First-principles data

Task: estimate the DFT (LDA) result for RbKCsP (P6$_{3}$mc).
Answer: volume 36.3 Å³ per atom

Task: estimate the DFT-PBEsol result for K2NiF4-type dicalcium germanate.
Answer: mean electron effective mass 0.44 electron masses

Q: What does optPBE-vdW give for YFe2C2 (I4/mmm)?
A: The formation energy is -0.31 eV per atom.

Q: What does GW (G₀W₀@HSE06) give for K$_{3}$Ca$_{2}$F$_{7}$ (I4/mmm)?
A: The onset of strong absorption (10 per μm) is 11.38 eV, the reflectance at 589 nm is 2.101 %, the refractive index at 589 nm is 1.339, the extinction coefficient at 589 nm is 0.000, the refractive index at 193 nm is 1.378 and the extinction coefficient at 193 nm is 0.000.

Q: What does PET-MAD-S 1.6 (machine-learned potential) give for Hg$_{2}$SnSiAs$_{4}$ (I$\bar{4}$2m)?
A: The elastic constant C44 is 37.32 GPa, the Poisson's ratio (Hill average) is 0.317, the longitudinal speed of sound in a polycrystal is 3.788 km/s, the transverse speed of sound in a polycrystal is 1.962 km/s and the elastic Debye temperature is 219.9 K.

Task: estimate the DFT-r2SCAN result for HfPd (P4/nmm) (-3% biaxial strain in the (110) plane).
Answer: density of states within about 0.2 eV of the Fermi level 0.719 states/eV per atom, mean Fermi velocity 3.117 10⁵ m/s, energy relative to the unstrained cell 31.62 meV/atom and mean in-plane stress, positive in tension -9.863 GPa

Task: estimate the mBEEF result for Sr$_{3}$NbFe$_{2}$S$_{9}$ (P$\bar{3}$m1).
Answer: density of states within about 0.4 eV of the Fermi level 0.436 states/eV per atom, spin polarisation near the Fermi level -32.67 % and largest spin moment on one atom 3.382 μB

Q: What does HISS give for ScOs$_{2}$ (Fd$\bar{3}$m)?
A: The volume is 16.3 Å³ per atom.

Q: What does DFT-PBEsol give for nickel tungsten oxide (NiWO$_{4}$) (P2/c) (90° spin spiral)?
A: The mean distance to the nearest neighbour is 1.878 Å.

Task: estimate the DFT-HSE06 result for GeSiO$_{4}$ (Cmmm) (in the unit cell of SnSiO$_{4}$).
Answer: mean distance to the nearest neighbour 1.883 Å and mean distance from the Ge site to its 6 nearest neighbours 1.962 Å

Q: What does DFT-HSE06 give for BeFeSi (I4mm)?
A: The volume is 9.4 Å³ per atom.

Q: What does Tersoff (force field) give for GeSi$_{5}$ (P$\bar{3}$m1) (uniaxial strain ε = +2% along [0001])?
A: The lowest optical phonon at the zone centre (negative if imaginary) is 65.31 cm⁻¹.